Calculated properties

formula	symmetry	system	theory	remark	result	experiment
SrScAuSe3	P21/m, #11	-	MS1	doubtful: it includes the strain energy of another functional's geometry	enthalpy of formation -1.47 eV/atom	-
AlGa4NAs4	R3m, #160	-	DFT-PBEsol	-	atomic volume 20.1 Å3/atom	-
Cs2NaCrF6	Fm-3m	-	B1WC	-	maximum spin magnetic moment on a single atom 2.831 μB	-
BaLaNO	R3m, #160	-2.4% biaxial strain in the (0001) plane	DFT-HSE06	-	length of lattice vector a 3.701 Å; c 19.33 Å; ρ 6.653 g/cc; avg. NN distance rNN 2.581 Å; distance from lanthanum to the closest atom in its first coordination shell 2.469 Å; distance from La to its farthest first-shell neighbor 2.659 Å	-
Ag2HfSO6	Fm-3m	at 7.5 GPa	r²SCANh	-	atomic volume 10.0 Å3/atom	-
Mo3Ta5	P4/mmm, #123	-	DFT-PBEsol	-	density of states within about 0.2 eV of the Fermi energy 0.869 states/eV per atom	-
Ba2Si3O8	P21, #4	+0.75% biaxial strain in the (001) plane	DFT-PBEsol	-	lowest optical-branch frequency at the BZ center (negative for an imaginary mode) 44.54 cm⁻¹; mean electronic dielectric constant ε∞ 2.862; directionally averaged long-wavelength refractive index 1.692	unstrained Ba2Si3O8 (orthorhombic): refractive index 1.625 (single crystal, at 589 nm, middle principal value)
MgCd5SeTe5	P3m1, #156	on the lattice of MgZn5SeTe5	SCAN0	-	calculated VBM–CBM gap 2.78 eV	-